First-principles data

- Li₅O₅Ta (C2/m): r²SCANh net magnetization 0.0 μB/atom